| compound | space group | theory | formation energy from the elements [eV per atom] |
|---|---|---|---|
| Cd4SnSe5 | No. 82 | r²SCAN+SOC | -0.61 |